Simulation summary

amorphous In-Ga-Zn oxide (In:Ga:Zn = 2:1:1), O atom (neighbours In at 2.01 Å (which has 4 O), In at 2.09 Å (5 O), In at 2.12 Å (5 O)), defect-free, quenched sample 1, 1 eV broadening, energy scale calibrated to ZnO's measured peak by r2SCAN with a full core hole (remark: such values missed their lab check; a learned potential made the glass) -> oxygen K-edge XAS onset (0.25 Mb cross-section threshold) 531.24 eV, O K-edge absorption centroid position in the 528–548 eV window 538.21 eV, energy position of peak 1 of 2 in the O K-edge X-ray absorption near-edge structure 532.5 eV, energy of the 2nd of 2 maxima in the oxygen K-edge X-ray absorption spectrum 537.8 eV
In-Ga-Zn oxide (amorphous, 3:1:1 metal atomic ratio), O atom (neighbours Ga at 1.95 Å (which has 5 O), Zn at 2.00 Å (4 O), In at 2.10 Å (5 O), In at 2.35 Å (6 O)), no defects, quench #2, broadening = 1 eV, energy calibrated to expt. ZnO peak by r2SCAN with a full core hole (remark: such values missed their lab check; a learned potential made the glass) -> oxygen K-edge XAS onset (0.25 Mb cross-section threshold) 532.15 eV, O K-edge absorption centroid position in the 528–548 eV window 538.47 eV, energy position of peak 1 of 2 in the O K-edge X-ray absorption near-edge structure 534.6 eV, energy of the 2nd of 2 maxima in the oxygen K-edge X-ray absorption spectrum 539.2 eV
amorphous In2O3, O atom (neighbours In at 2.11 Å (which has 5 O), In at 2.12 Å (6 O), In at 2.13 Å (6 O), In at 2.34 Å (6 O)), defect-free, quenched sample 3, 1 eV broadening, energy scale calibrated to ZnO's measured peak by r2SCAN with a full core hole (remark: such values missed their lab check; a learned potential made the glass) -> oxygen K-edge XAS onset (0.25 Mb cross-section threshold) 531.82 eV, O K-edge absorption centroid position in the 528–548 eV window 538.11 eV, energy position of peak 1 of 4 in the O K-edge X-ray absorption near-edge structure 533.5 eV, energy of the 2nd of 4 maxima in the oxygen K-edge X-ray absorption spectrum 538.0 eV, O K-edge absorption peak energy (3rd of 4 peaks) 539.8 eV, position of the 4th of 4 absorption peaks at the O K edge 546.4 eV
In-Ga-Zn oxide (amorphous, 5:1:6 metal atomic ratio), O atom (neighbours Zn at 1.91 Å (which has 4 O), Zn at 1.98 Å (4 O), In at 2.10 Å (4 O); 1.74 Å from the defect) at an O vacancy (charge +2; the missing O was bonded to 2 In and 2 Zn; nearest metals In at 2.2 Å, Zn at 2.2 Å, Zn at 2.2 Å, In at 2.3 Å and Zn at 3.6 Å), 1 eV broadening, energies calibrated against the measured ZnO peak by LAK with a full core hole on r2SCAN geometries (remark: such values missed their lab check; a learned potential made the glass; includes a lasting rearrangement of the glass) -> oxygen K-edge XAS onset (0.25 Mb cross-section threshold) 531.26 eV, O K-edge absorption centroid position in the 528–548 eV window 538.29 eV, energy position of peak 1 of 4 in the O K-edge X-ray absorption near-edge structure 533.0 eV, energy of the 2nd of 4 maxima in the oxygen K-edge X-ray absorption spectrum 539.8 eV, O K-edge absorption peak energy (3rd of 4 peaks) 541.7 eV, position of the 4th of 4 absorption peaks at the O K edge 544.6 eV
a-InGaZnO4 at a low density of 5.53 g/cm³, O atom (neighbours Ga at 1.85 Å (which has 4 O), Zn at 1.87 Å (3 O), Zn at 1.97 Å (4 O)), no defects, quench #3, broadening = 1 eV, energy calibrated to expt. ZnO peak by r2SCAN with a full core hole (remark: such values missed their lab check; a learned potential made the glass) -> oxygen K-edge XAS onset (0.25 Mb cross-section threshold) 532.16 eV, O K-edge absorption centroid position in the 528–548 eV window 538.66 eV, energy position of peak 1 of 3 in the O K-edge X-ray absorption near-edge structure 534.5 eV, energy of the 2nd of 3 maxima in the oxygen K-edge X-ray absorption spectrum 538.3 eV, O K-edge absorption peak energy (3rd of 3 peaks) 542.7 eV
In-Ga-Zn oxide (amorphous, 1:2:1 metal atomic ratio), O atom (neighbours Ga at 1.87 Å (which has 5 O), Zn at 1.92 Å (4 O), In at 2.04 Å (5 O); 2.71 Å from the defect) at an O vacancy (charge 0; the missing O was bonded to 1 In and 2 Ga; nearest metals In at 1.6 Å, Ga at 1.7 Å, Ga at 2.1 Å, Ga at 3.5 Å and Ga at 3.7 Å), 1 eV broadening, energies calibrated against the measured ZnO peak by LAK with a full core hole on r2SCAN geometries (remark: such values missed their lab check; a learned potential made the glass) -> oxygen K-edge XAS onset (0.25 Mb cross-section threshold) 531.52 eV, O K-edge absorption centroid position in the 528–548 eV window 538.84 eV, energy position of peak 1 of 2 in the O K-edge X-ray absorption near-edge structure 533.5 eV, energy of the 2nd of 2 maxima in the oxygen K-edge X-ray absorption spectrum 538.4 eV
In-Ga-Zn oxide (amorphous, 4:2:3 metal atomic ratio), O atom (neighbours Ga at 1.84 Å (which has 4 O), Zn at 1.99 Å (4 O), In at 2.22 Å (6 O), In at 2.61 Å (5 O)), no defects, quench #2, broadening = 1 eV, energy calibrated to expt. ZnO peak by r2SCAN with a full core hole (remark: such values missed their lab check; a learned potential made the glass) -> oxygen K-edge XAS onset (0.25 Mb cross-section threshold) 532.21 eV, O K-edge absorption centroid position in the 528–548 eV window 538.12 eV, energy position of peak 1 of 2 in the O K-edge X-ray absorption near-edge structure 534.2 eV, energy of the 2nd of 2 maxima in the oxygen K-edge X-ray absorption spectrum 536.3 eV
In-Ga-Zn oxide (amorphous, 1:1:4 metal atomic ratio), O atom (neighbours Ga at 1.88 Å (which has 5 O), Zn at 1.93 Å (4 O), In at 2.06 Å (5 O)), no defects, quench #1, broadening = 1 eV, energy calibrated to expt. ZnO peak by r2SCAN with half a core hole (remark: such values missed their lab check; a learned potential made the glass) -> oxygen K-edge XAS onset (0.25 Mb cross-section threshold) 531.48 eV, O K-edge absorption centroid position in the 528–548 eV window 539.08 eV, energy position of peak 1 of 5 in the O K-edge X-ray absorption near-edge structure 533.7 eV, energy of the 2nd of 5 maxima in the oxygen K-edge X-ray absorption spectrum 537.3 eV, O K-edge absorption peak energy (3rd of 5 peaks) 540.6 eV, position of the 4th of 5 absorption peaks at the O K edge 542.9 eV